MoI4 adsorbed on Si-terminated Mo3Si(110) precovered with 5.9 I per nm², 1.35 nm² cell by rev-vdW-DF2 (remark: this method missed its lab check on clean surfaces) → E_ads (negative if bound) -0.52 eV
ZrCl4/GaN(10-10)-(NH2,H) with one NH2 on every top Ga and one H on every top N, coverage 1.01 per nm², intact by HSE06-D3//r2SCAN+rVV10 (remark: not checked against measurements) → adsorption energy E_ads (negative = exothermic) -2.58 eV
Co(EtCp)2 adsorbed on Si-terminated CoSi2(111) precovered with 2.0 (EtCp) per nm², 1.49 nm² cell by RPBE//rev-vdW-DF2 (remark: the same calculation in rev-vdW-DF2 missed its lab check on clean surfaces; the search may have missed a lower arrangement of the layer) → E_ads (negative if bound) 0.36 eV
GaEt3 adsorbed on bare rutile TiO2(110), coverage 0.87 per nm², intact by RPBE-D3//r2SCAN+rVV10 (remark: not checked against measurements; depends on the slab's thickness; at best metastable, as a reacted form is lower in r2SCAN+rVV10) → adsorption energy E_ads (negative = exothermic) -1.17 eV
AlBrCl2 on Al-terminated ZrAl3(110) with the ZrAl₃-type (D0₂₃) structure by RPBE//rev-vdW-DF2 (remark: the same calculation in rev-vdW-DF2 missed its lab check) → E_ads (negative if bound) -1.40 eV, formation energy w.r.t. Al(s) + HBr(g) + HCl(g) + H2(g) -4.29 eV
CH3 adsorbed on Rh(211) precovered with 1.7 (MeCp) per nm², 1.78 nm² cell by RPBE//rev-vdW-DF2 (remark: the same calculation in rev-vdW-DF2 missed its lab check on clean surfaces; the layer has a lower arrangement that the search missed) → E_ads (negative if bound) -2.01 eV
adsorbed Rh(CH2CHCH2)(CO)2 on RhAl(110) (mixed Al/Rh termination, H precoverage 7.9 nm⁻²), 1.01 nm² cell by RPBE//rev-vdW-DF2 (remark: the same calculation in rev-vdW-DF2 missed its lab check on clean surfaces) → E_ads (negative if bound) -0.63 eV, ΔE_ads relative to the clean surface (positive = weaker adsorption) 0.84 eV
pyridine adsorbed on α-cristobalite SiO2(101) with 4.9 OCH3 per nm², coverage 0.61 per nm², intact by r2SCAN+rVV10 (remark: not checked against measurements; distant slab atoms move, so it may depend on the cell's size) → adsorption energy E_ads (negative = exothermic) -0.46 eV
Al(CH3CH(CH2)CH3)3 adsorbed on Al/Ni-terminated NiAl(110) precovered with 1.8 acac per nm², 1.64 nm² cell, acac: acetylacetonate by optB88-vdW//rev-vdW-DF2 (remark: the same calculation in rev-vdW-DF2 missed its lab check on clean surfaces) → E_ads (negative if bound) -1.53 eV
atomic Cl adsorbed on Ni/Si-terminated NiSi(111) precovered with 1.9 dmap per nm², 1.54 nm² cell, dmap: 1-dimethylamino-2-propoxide by rev-vdW-DF2 (remark: this method missed its lab check on clean surfaces; the layer has a lower arrangement that the search missed) → E_ads (negative if bound) -3.85 eV
Cl* on Al-terminated Al3Ti(110) with C preadsorbed at a coverage of 10.7 nm⁻², 1.4 nm² cell by r2SCAN+rVV10//rev-vdW-DF2 (remark: the same calculation in rev-vdW-DF2 missed its lab check on clean surfaces; the surface itself rearranges; the layer rearranges into a lower form than its reference; the layer has a lower arrangement that the search missed; may include a further rebuilding of the surface) → E_ads (negative if bound) -4.97 eV
MoO2Cl2 adsorbed on monolayer MoSe2 (freestanding), coverage 0.66 per nm², intact by r2SCAN+rVV10 (remark: not checked against measurements) → adsorption energy E_ads (negative = exothermic) -0.43 eV